First-principles data

Formula, Symmetry, Case, Method, Remark, Result
Mg₂PbZnS₄, "P3m1, trigonal", with the lattice vectors of Mg₂HgZnS₄, SCAN+rVV10, doubtful, hole mass (harmonic mean over directions) 1.308 m_e
MgHg₂Zn₃Te₆, "Pmm2, orthorhombic", at a pressure of 3 GPa, r2SCAN, -, hole mass (harmonic mean over directions) 0.233 m_e
Al₂NP, "Cm, monoclinic", -, r2SCAN, -, hole mass (harmonic mean over directions) 0.436 m_e
wolframite-type MgWO4, P2/c, "-1.5% uniaxial strain along [010], other dimensions held", r2SCAN, doubtful, hole mass (harmonic mean over directions) 3.997 m_e
Rb₂PdH₆, "Fm3̄m, cubic", under biaxial strain of -0.5% in the (001) plane, HSE06, doubtful, hole mass (harmonic mean over directions) 3.799 m_e
Li7NbO6, R3, +2% biaxial strain in the (11-20) plane, PBEsol, -, "hole mass (harmonic mean over directions) 1.252 m_e; energy relative to the unstrained cell 3.602 meV/atom; mean in-plane stress, positive in tension 3.513 GPa"
MgLi₄P₂, "P4₂/mnm, tetragonal", -, r2SCAN, doubtful, hole mass (harmonic mean over directions) 0.606 m_e
Ag₃Zn₂F₇, "I4/mmm, tetragonal", at a pressure of 4 GPa, PBEsol, -, hole mass (harmonic mean over directions) 3.334 m_e
In₂Ga₂STe₃, "P3m1, trigonal", -, r2SCAN+D3(BJ), -, hole mass (harmonic mean over directions) 0.221 m_e
SnPbTi₂O₆, "Amm2, orthorhombic", -, PBEsol, -, hole mass (harmonic mean over directions) 0.453 m_e
SrTe₃, "P4̄2₁m, tetragonal", -, PBEsol, -, hole mass (harmonic mean over directions) 0.728 m_e; shear modulus (Hill average) 21.67 GPa; Young's modulus (Hill average) 54.30 GPa; elastic constant C11 54.60 GPa; elastic constant C12 32.87 GPa
CO₂, "Pnma, orthorhombic", at a pressure of 2 GPa, rev-vdW-DF2, -, hole mass (harmonic mean over directions) 3.353 m_e